Q: What does HSE06 hybrid DFT give for the point defect Ir_{Sc} in zircon-type scandium orthovanadate (1-in-6 replacement) (remark: doubtful: it includes the strain energy of another functional's geometry)?
A: The substitution energy E_sub is 10.03 eV.

Task: estimate the r2SCAN meta-GGA result for P substituting for S (next to 2 Co, 1 Cr and 1 Mg) in MgCoCrS4 [Imma] (1 in 16).
Answer: substitution energy E_sub 1.97 eV

Q: What does r2SCAN+rVV10 give for the point defect Mn_{W} in hexagonal tungstic oxide [P6/mmm] (1-in-6 replacement) (remark: doubtful)?
A: The substitution energy E_sub is 6.03 eV.

Q: What does r2SCAN meta-GGA give for the point defect Sb_{P} (site 1 of 4) in As2GaIn3P2 [R3m] (1-in-12 replacement)?
A: The substitution energy E_sub is 0.61 eV.